Computed values

B2GP-PLYP-D3(BJ)//ωB97X-D3(BJ) run on dissociative electron attachment to gas-phase TaHCl₂ yielding H⁻ and TaCl₂ (remark: not checked against measurements; a ground state's spin is unsure) finished: thermochemical threshold at 0 K = 2.50 eV
CCSD(T)//ωB97X-D3(BJ) run on the gas-phase dissociative ionization e⁻ + MoBr → Mo + Br⁺ + 2 e⁻ (remark: not checked against measurements; includes a large, rough spin-orbit shift) finished: thermochemical threshold at 0 K = 14.83 eV